| Compound | Symmetry | System | Functional | Remark | Result |
|---|---|---|---|---|---|
| Ba2CaIn2Sb4 | C2/m | neutral Ba vacancy, 36-atom cell | HSE12s | - | DOS within ~0.4 eV of EF 0.162 states/eV per atom |
| hexagonal Ta4B3Sn | P63/mmc | - | LDA | - | DOS within ~0.4 eV of EF 0.264 states/eV per atom |
| Ru2PtAl3 | Cmmm | - | PBEsol | - | DOS within ~0.4 eV of EF 0.368 states/eV per atom |
| TaNb3VN5 | P3m1 | neutral Nb vacancy (site 3 of 3), 40-atom cell | r²SCAN | - | DOS within ~0.4 eV of EF 0.224 states/eV per atom |
| trigonal Sc3Pd2Ni | P-3m1 | - | r²SCAN | - | DOS within ~0.4 eV of EF 0.657 states/eV per atom |
| cubic WCr4Al | F-43m | Co_Cr center, on 1 of 16 sublattice sites | SCAN | - | DOS within ~0.4 eV of EF 0.758 states/eV per atom |
| Hf5Ti3Ru2 | P1 | - | WC | - | DOS within ~0.4 eV of EF 1.121 states/eV per atom |
| monoclinic Ta6FeRu | C2/m | - | r2SCAN+rVV10 | - | DOS within ~0.4 eV of EF 0.629 states/eV per atom |
| tetragonal LaNiO2 | P4/mmm | - | HSE06 | - | DOS within ~0.4 eV of EF 0.059 states/eV per atom; spin polarisation of the electronic states near the Fermi level 56.94 %; max. atomic spin moment ms 1.018 μ_B |
| orthorhombic Sc6CoAg2 | Amm2 | Zr_Sc center (site 2 of 4), on 1 of 18 sublattice sites | HSE06 | - | DOS within ~0.4 eV of EF 0.938 states/eV per atom |
| orthorhombic SrAuAg | Pnma | - | SG4 | doubtful | DOS within ~0.4 eV of EF 0.374 states/eV per atom |
| tetragonal Ca2ScPt7P3 | I-4m2 | Vac_Pt (q = 0) center (site 2 of 4), calculated in a cell of 26 atoms | r2SCAN+SOC | - | DOS within ~0.4 eV of EF 0.335 states/eV per atom |